First-principles data

RuRh2Co (space group P4/mmm), neutral Rh vacancy, 32-atom cell, from the pure elements / r2SCAN / ΔEf: 2.3 eV
VPt3S2Se6, Rh incorporated on the Pt sublattice (Rh_Pt) (site 3 of 3) in a sheet, 11.1% Rh doping / r²SCAN+rVV10 / work function: 5.6 eV
rhombohedral In7P6As (space group No. 160), Cd incorporated on the In sublattice (CdIn) (site 2 of 7), 1 out of 21 / PET-OMat-S (machine-learned potential) / substitutional energy: 0.7 eV
cubic Cu3AsS4 (space group No. 215) / PBEsol / density of states within about 0.4 eV of the Fermi energy: 0.394 states/eV per atom
tetragonal Pd5AuAs (space group No. 123), In incorporated on the Pd sublattice (InPd) (11-fold site), 1 out of 20 / r2SCAN / density of states within about 0.4 eV of the Fermi energy: 0.450 states/eV per atom
Be2Si2As3P (space group Pm) / r2SCAN / electron effective mass m*: 0.33 mₑ
(100)-oriented tetragonal WCoNi2 surface (space group No. 139), 7.0 Å thick / r2SCAN (remark: doubtful: the cells may be in different spin or electronic states, so their differences needn't come from the stated change) / surface energy γ: 3.1 J m-2
(101)-oriented tetragonal BaFe2Si2 surface (space group No. 139), 3.8 Å thick / HISS / density of states within about 0.2 eV of the Fermi energy: 0.316 states/eV per atom / highest spin magnetic moment among all atomic sites: 2.773 μB
Au2Ni3Sn2 (space group R-3m), neutral Ni vacancy (14-fold site), 28-atom cell, from the pure elements / PBEsol / ΔEf: 0.2 eV
LaPdSb2, film with its surfaces parallel to the (100) planes, ~9 Å thick, outermost Sb replaced by Sn / PBEsol / work function: 3.7 eV
NiCu2Al2, film with its surfaces parallel to the (0001) planes, thickness: approx. 10 Å, indexing: ordered cell, substitution: Mn for outermost Al / PBEsol / magnetic moment: 1.5 μB/atom
trigonal CaInAlF6 (space group No. 149) / HSEsol / calculated largest energy gap near the Fermi level: 5.123 eV / calculated gap between the highest occupied and lowest unoccupied levels: 5.123 eV